First-principles data

formula; space group; theory; calculated density [g/cm^3]; cohesive energy of the solid [eV/atom]
CsNbCl₆; P6₃mc, No. 186; PBE; 2.38; 3.60